We ran DFT (PBEsol) on monoclinic Ba2Cu2La2S3Se3 (Pm) (+4.5% biaxial strain in the (001) plane, other dimensions held) and found that its CBM effective mass is 0.63 mₑ.
When tetragonal AuCs2H5 (I4mm) is calculated with PBEsol+D4, the CBM effective mass is 0.71 mₑ.
When monoclinic BiMn2Na3O6 (C2) (+0.75% biaxial strain in the (001) plane) is calculated with EV93, the CBM effective mass is 1.86 mₑ.
When triclinic C9H3BCl4F2N2 (P-1) is calculated with HISS, the CBM effective mass is 3.04 mₑ.
When wurtzite AlP (P63mc) (-1.5% biaxial strain in the (0001) plane) is calculated with GLLB-SC (remark: doubtful), the CBM effective mass is 0.39 mₑ.
When cubic GeN8Si5 (F-43m) is calculated with GFN1-xTB (tight binding), the CBM effective mass is 0.58 mₑ.
We ran DFT (PBEsol) on Pb4SSe2Te (I-42m) (remark: doubtful) and found that its CBM effective mass is 0.46 mₑ.
When SbS2 (C2/m) (+3% biaxial strain in the (001) plane, other dimensions held) is calculated with DFT-LDA, the CBM effective mass is 0.76 mₑ.
We ran DFT (r2SCAN) on K2Sn4SeS7 (P1) (+3% biaxial strain in the (010) plane, other dimensions held) and found that its CBM effective mass is 0.73 mₑ.
We ran DFT (r2SCAN) on CuFeBr2I2 (C2) (remark: doubtful) and found that its CBM effective mass is 5.36 mₑ.
When In3Ga4AlP8 (Pm) is calculated with DFT (PBEsol), the CBM effective mass is 0.11 mₑ.
When hexagonal CaO3Pd (P6_3/mmc) is calculated with hybrid DFT (HSE06), the CBM effective mass is 0.87 mₑ.
We ran HSE12 on C6H9N3S2 (P21) (+1.2% biaxial strain in the (001) plane) and found that its CBM effective mass is 2.25 mₑ.
When C3H5N3O8 (Cmc21) (at 2 GPa) is calculated with r2SCAN+D3(BJ) (remark: doubtful: two programs disagree under rVV10), the CBM effective mass is 6.37 mₑ.
When cubic C4HfSi3 (P-43m) (Imm2 order with 50% unlike pairs) is calculated with DFT-LDA, the CBM effective mass is 0.37 mₑ.
We ran PBEsol+D3(BJ) on triclinic C17H10N5O8S4 (P-1) (remark: doubtful) and found that its CBM effective mass is 6.83 mₑ.